Compound & System & Method & Remark & Result \\
\hline
gas-phase dissociative ionization e⁻ + InCl(NMe3) → InCl + NMe3⁺ + 2 e⁻ & - & CCSD(T)//ωB97X-D3(BJ) & not checked against measurements & thermochemical threshold energy at 0 K 8.44 eV \\
cluster of 5 Ag atoms on a MoS$_{2}$ monolayer & before reaction with the surface & rev-vdW-DF2 & the same calculation in r2SCAN+rVV10 missed its lab check; the flat form isn't level & energy of the heaped or upright form less the flat-lying form -0.03 eV \\
amorphous In-Ga oxide (In:Ga = 3:1) & O atom (bonded to 3 In; 2.59 Å from the defect) at interstitial H (charge -1; as a hydroxyl; nearest metals In at 2.4 Å, In at 2.5 Å, In at 2.6 Å, Ga at 2.9 Å and In at 2.9 Å) & r2SCAN meta-GGA & such values missed their lab check; a learned potential made the glass; it may ionize in a larger cell; metals trap two of the electrons, and in HSE06 such forms are almost never as stable as charge +1 & quadrupole coupling C_Q of ¹⁷O 4.54 MHz; field-gradient asymmetry η 0.77 \\
a-InGaZnO (In:Ga:Zn = 5:1:3) & In atom (with a share of the trapped electrons; neighbours O at 2.22, 2.22, 2.24 and 2.24 Å; nearest metal In at 2.75 Å; 3.97 Å from the defect) at interstitial H (charge -1; as a hydroxyl; nearest metals Zn at 2.6 Å, In at 2.6 Å, Zn at 3.0 Å, In at 3.0 Å and In at 3.2 Å) & r2SCAN meta-GGA & a learned potential made the glass; it may ionize in a larger cell; metals trap two of the electrons, and in HSE06 such forms are almost never as stable as charge +1; includes a lasting rearrangement of the glass & gain of s electrons in the atom's sphere (relative to the same atom without the defect) 0.15 \\